Crystal	System	Method	Remark	Result
aqueous deprotonation step [SiO(OH)$_{3}$]⁻ → [SiO$_{2}$(OH)$_{2}$]²⁻ + H⁺	-	PBE0-D3(BJ)/SMD//B3LYP-D4 with no outer waters and a literature proton hydration energy	the same calculation in ωB97M-V/SMD missed its lab check; the method's mean absolute error on like measurements is 4.1 log units	dissociation constant (pKa, 25 °C) 25.1
the aqueous equilibrium [TaF2(OH)3(H2O)] ⇌ [TaF2(OH)4]⁻ + H⁺	-	DLPNO-CCSD(T)/CBS//B3LYP-D4 plus ωB97M-V/SMD solvation with no outer waters and a literature proton hydration energy	the same calculation in ωB97M-V/SMD missed its lab check; the method's mean absolute error on like measurements is 4.4 log units	dissociation constant (pKa, 25 °C) 4.2
the aqueous equilibrium [WO2F2(H2O)2] ⇌ [WO2F2(OH)(H2O)]⁻ + H⁺	-	r²SCAN-D4/SMD//B3LYP-D4 with 12 explicit outer waters	the same calculation in ωB97M-V/SMD missed its lab check; the method's mean absolute error on like measurements is 2.6 log units	dissociation constant (pKa, 25 °C) 1.2
loss of H⁺ and H$_{2}$O from [Ba(OH)(H$_{2}$O)$_{7}$]⁺ to give [Ba(OH)$_{2}$(H$_{2}$O)$_{5}$] in water	-	PBE0-D3(BJ)/SMD//B3LYP-D4 with no outer waters and a literature proton hydration energy	the same calculation in ωB97M-V/SMD missed its lab check; the method's mean absolute error on like measurements is 4.1 log units	dissociation constant (pKa, 25 °C) 17.3
dissociation of [Pd(NO$_{3}$)(H$_{2}$O)$_{3}$]⁺ into [Pd(NO$_{3}$)(OH)(H$_{2}$O)$_{2}$] and H⁺ in aqueous solution	ligand, in any protonation state: nitrate	r²SCAN-D4/SMD//B3LYP-D4 with 12 explicit outer waters	the same calculation in ωB97M-V/SMD missed its lab check; the method's mean absolute error on like measurements is 2.6 log units	dissociation constant (pKa, 25 °C) 2.5
the aqueous equilibrium [Pb(C3H4N2)(H2O)4]²⁺ ⇌ [Pb(C3H4N2)(OH)(H2O)2]⁺ + H2O + H⁺	ligand, in any protonation state: pyrazole	ωB97M-V/C-PCM//B3LYP-D4 with no outer waters and a literature proton hydration energy	the same calculation in ωB97M-V/SMD missed its lab check	dissociation constant (pKa, 25 °C) -0.6
the aqueous equilibrium HNO2 ⇌ NO2⁻ + H⁺	ligand, in any protonation state: nitrite	r²SCAN-D4/SMD//B3LYP-D4 with 12 explicit outer waters	the method's mean absolute error on like measurements is 2.0 log units	dissociation constant (pKa, 25 °C) 0.8
aqueous-phase deprotonation [Al(NH$_{2}$OH)(H$_{2}$O)$_{5}$]³⁺ → [Al(NH$_{2}$OH)(OH)(H$_{2}$O)$_{4}$]²⁺ + H⁺	ligand, in any protonation state: hydroxylamine	PBE0-D3(BJ)/SMD//B3LYP-D4 with no outer waters and a literature proton hydration energy	the same calculation in ωB97M-V/SMD missed its lab check; the method's mean absolute error on like measurements is 4.1 log units	dissociation constant (pKa, 25 °C) -1.4
aqueous-phase reaction Zn(C$_{6}$H$_{4}$O$_{2}$)(H$_{2}$O)$_{4}$ → Zn(C$_{6}$H$_{4}$O$_{2}$)(OH)(H$_{2}$O)⁻ + 2 H$_{2}$O + H⁺	ligand, in any protonation state: catecholate	r²SCAN-D4/SMD//B3LYP-D4 with 12 explicit outer waters	the same calculation in ωB97M-V/SMD missed its lab check; the method's mean absolute error on like measurements is 2.6 log units	dissociation constant (pKa, 25 °C) 6.3
aqueous-phase conversion of [TiO(OH)$_{3}$]⁻ to [TiO(OH)$_{4}$]²⁻ that consumes H$_{2}$O and liberates H⁺	-	ωB97M-V/C-PCM//B3LYP-D4 with no outer waters and a literature proton hydration energy	the same calculation in ωB97M-V/SMD missed its lab check	dissociation constant (pKa, 25 °C) 23.1
dissociation of [Fe(C$_{6}$H$_{4}$O$_{2}$)(H$_{2}$O)$_{4}$]⁺ into [Fe(C$_{6}$H$_{4}$O$_{2}$)(OH)(H$_{2}$O)$_{3}$] and H⁺ in aqueous solution	ligand, in any protonation state: catecholate	PBE0-D3(BJ)/SMD//B3LYP-D4 with no outer waters and a literature proton hydration energy	the same calculation in ωB97M-V/SMD missed its lab check; the method's mean absolute error on like measurements is 4.1 log units; a ligand is largely a radical, so the oxidation state is only formal	dissociation constant (pKa, 25 °C) 8.9
the aqueous equilibrium [Ni(C6H5O7)(H2O)3]⁻ ⇌ [Ni(C6H5O7)(OH)(H2O)2]²⁻ + H⁺	ligand, in any protonation state: citrate	PBE0-D3(BJ)/SMD//B3LYP-D4 with 12 explicit outer waters	the same calculation in ωB97M-V/SMD missed its lab check; the method's mean absolute error on like measurements is 2.2 log units	dissociation constant (pKa, 25 °C) 8.7
acid dissociation C$_{4}$H$_{5}$O$_{6}$⁻ ⇌ C$_{4}$H$_{4}$O$_{6}$²⁻ + H⁺ in aqueous solution	ligand, in any protonation state: L-tartrate	LC-ωPBE-D3(BJ)/SMD//B3LYP-D4 with no outer waters and a literature proton hydration energy	the same calculation in ωB97M-V/SMD missed its lab check; the method's mean absolute error on like measurements is 3.8 log units	dissociation constant (pKa, 25 °C) 6.4
aqueous-phase reaction C$_{7}$H$_{5}$NO$_{4}$ = C$_{7}$H$_{4}$NO$_{4}$⁻ + H⁺	ligand, in any protonation state: dipicolinate	PBE0-D3(BJ)/SMD//B3LYP-D4 with 12 explicit outer waters	the method's mean absolute error on like measurements is 1.6 log units	dissociation constant (pKa, 25 °C) 0.1
aqueous deprotonation step [CrO$_{3}$(OH)]⁻ → [CrO$_{4}$]²⁻ + H⁺	-	r²SCAN-D4/SMD//B3LYP-D4 with 12 explicit outer waters	the same calculation in ωB97M-V/SMD missed its lab check; the method's mean absolute error on like measurements is 2.6 log units	dissociation constant (pKa, 25 °C) 2.6
the aqueous equilibrium [Cu(HO2)(H2O)4]⁺ ⇌ [Cu(HO2)(OH)(H2O)3] + H⁺	ligand, in any protonation state: peroxide	r²SCAN-D4/SMD//B3LYP-D4 with 12 explicit outer waters	the same calculation in ωB97M-V/SMD missed its lab check; the method's mean absolute error on like measurements is 2.6 log units	dissociation constant (pKa, 25 °C) 4.2
aqueous-phase deprotonation [Fe(NH$_{3}$)$_{3}$(H$_{2}$O)$_{3}$]³⁺ → [Fe(NH$_{3}$)$_{3}$(OH)(H$_{2}$O)$_{2}$]²⁺ + H⁺	-	ωB97M-V/SMD//B3LYP-D4 with no outer waters and a literature proton hydration energy	this method missed its lab check; the method's mean absolute error on like measurements is 4.1 log units	dissociation constant (pKa, 25 °C) -5.2; ΔG° of reaction at 25 °C -29.9 kJ mol⁻¹
loss of H⁺ from the C$_{2}$H$_{6}$NO$_{2}$⁺ cation to give neutral C$_{2}$H$_{5}$NO$_{2}$ in water	ligand, in any protonation state: glycinate	ωB97M-V/SMD//B3LYP-D4 with no outer waters and a literature proton hydration energy	this method missed its lab check; the method's mean absolute error on like measurements is 3.0 log units	dissociation constant (pKa, 25 °C) 1.1; ΔG° of reaction at 25 °C 6.5 kJ mol⁻¹
loss of H⁺ and H$_{2}$O from [Zn(HO$_{2}$)(H$_{2}$O)$_{5}$]⁺ to give [Zn(HO$_{2}$)(OH)(H$_{2}$O)$_{3}$] in water	ligand, in any protonation state: peroxide	PBE0-D3(BJ)/SMD//B3LYP-D4 with no outer waters and a literature proton hydration energy	the same calculation in ωB97M-V/SMD missed its lab check; the method's mean absolute error on like measurements is 4.1 log units	dissociation constant (pKa, 25 °C) 9.2
aqueous deprotonation step [GeF$_{4}$(OH)(H$_{2}$O)]⁻ → [GeF$_{4}$(OH)$_{2}$]²⁻ + H⁺	-	PBE0-D3(BJ)/SMD//B3LYP-D4 with 12 explicit outer waters	the same calculation in ωB97M-V/SMD missed its lab check; the method's mean absolute error on like measurements is 2.2 log units	dissociation constant (pKa, 25 °C) 4.8
the aqueous equilibrium [ZnCl3(H2O)]⁻ ⇌ [ZnCl3(OH)]²⁻ + H⁺	-	r²SCAN-D4/SMD//B3LYP-D4 with 12 explicit outer waters	the same calculation in ωB97M-V/SMD missed its lab check; the method's mean absolute error on like measurements is 2.6 log units	dissociation constant (pKa, 25 °C) 7.0
aqueous deprotonation step [Zn(OH)$_{3}$(H$_{2}$O)]⁻ → [Zn(OH)$_{4}$]²⁻ + H⁺	-	ωB97M-V/SMD//B3LYP-D4 with 12 explicit outer waters	this method missed its lab check; the method's mean absolute error on like measurements is 1.6 log units	dissociation constant (pKa, 25 °C) 11.9; ΔG° of reaction at 25 °C 68.2 kJ mol⁻¹
the aqueous equilibrium [In(C6H5O2)(H2O)5]²⁺ ⇌ [In(C6H4O2)(H2O)4]⁺ + H2O + H⁺	ligand, in any protonation state: catecholate	ωB97M-V/SMD//B3LYP-D4 with 12 explicit outer waters	this method missed its lab check; the method's mean absolute error on like measurements is 1.6 log units	dissociation constant (pKa, 25 °C) 1.0; ΔG° of reaction at 25 °C 5.8 kJ mol⁻¹
aqueous deprotonation step [MoO$_{2}$F$_{2}$(OH)(H$_{2}$O)]⁻ → [MoO$_{3}$F$_{2}$(H$_{2}$O)]²⁻ + H⁺	-	PBE0-D3(BJ)/SMD//B3LYP-D4 with 12 explicit outer waters	the same calculation in ωB97M-V/SMD missed its lab check; the method's mean absolute error on like measurements is 2.2 log units	dissociation constant (pKa, 25 °C) 0.9
ionization of [TaCl$_{2}$(OH)$_{3}$(H$_{2}$O)] in water to its conjugate base [TaCl$_{2}$(OH)$_{4}$]⁻ and H⁺	-	ωB97M-V/SMD//B3LYP-D4 with 12 explicit outer waters	this method missed its lab check; the method's mean absolute error on like measurements is 1.6 log units	dissociation constant (pKa, 25 °C) 1.1; ΔG° of reaction at 25 °C 6.1 kJ mol⁻¹
aqueous-phase deprotonation [Au(NH$_{3}$)(H$_{2}$O)$_{3}$]³⁺ → [Au(NH$_{3}$)(OH)(H$_{2}$O)$_{2}$]²⁺ + H⁺	-	r²SCAN-D4/SMD//B3LYP-D4 with no outer waters and a literature proton hydration energy	the same calculation in ωB97M-V/SMD missed its lab check; the method's mean absolute error on like measurements is 4.0 log units	dissociation constant (pKa, 25 °C) -16.7
loss of H⁺ from the C$_{2}$H$_{8}$NO⁺ cation to give neutral C$_{2}$H$_{7}$NO in water	ligand, in any protonation state: ethanolamine	ωB97M-V/C-PCM//B3LYP-D4 with no outer waters and a literature proton hydration energy	the same calculation in ωB97M-V/SMD missed its lab check	dissociation constant (pKa, 25 °C) 6.5
the aqueous equilibrium [Zn(C2H6O7P2)(H2O)4] ⇌ [Zn(C2H5O7P2)(H2O)4]⁻ + H⁺	ligand, in any protonation state: 1-hydroxyethane-1,1-diphosphonate	PBE0-D3(BJ)/SMD//B3LYP-D4 with 12 explicit outer waters	the same calculation in ωB97M-V/SMD missed its lab check; the method's mean absolute error on like measurements is 2.2 log units	dissociation constant (pKa, 25 °C) -0.7
formation of [ZrCl(OH)$_{2}$(H$_{2}$O)$_{3}$]⁺(aq) from [ZrCl(OH)(H$_{2}$O)$_{6}$]²⁺(aq) with release of H⁺ and 2 H$_{2}$O into solution	-	PBE0-D3(BJ)/SMD//B3LYP-D4 with no outer waters and a literature proton hydration energy	the same calculation in ωB97M-V/SMD missed its lab check; the method's mean absolute error on like measurements is 4.1 log units	dissociation constant (pKa, 25 °C) -6.0
the aqueous equilibrium C2H4N3⁺ ⇌ C2H3N3 + H⁺	ligand, in any protonation state: 1,2,4-triazole	DLPNO-CCSD(T)/CBS//B3LYP-D4 plus ωB97M-V/SMD solvation with no outer waters and a literature proton hydration energy	the same calculation in ωB97M-V/SMD missed its lab check; the method's mean absolute error on like measurements is 3.2 log units	dissociation constant (pKa, 25 °C) -0.1
dissociation of [YF$_{2}$(H$_{2}$O)$_{6}$]⁺ into [YF$_{2}$(OH)(H$_{2}$O)$_{5}$] and H⁺ in aqueous solution	-	r²SCAN-D4/SMD//B3LYP-D4 with 12 explicit outer waters	the same calculation in ωB97M-V/SMD missed its lab check; the method's mean absolute error on like measurements is 2.6 log units	dissociation constant (pKa, 25 °C) 7.1
aqueous-phase reaction CH$_{2}$O$_{2}$ = CHO$_{2}$⁻ + H⁺	ligand, in any protonation state: formate	ωB97M-V/SMD//B3LYP-D4 with 12 explicit outer waters	the method's mean absolute error on like measurements is 1.1 log units	dissociation constant (pKa, 25 °C) 2.2; ΔG° of reaction at 25 °C 12.3 kJ mol⁻¹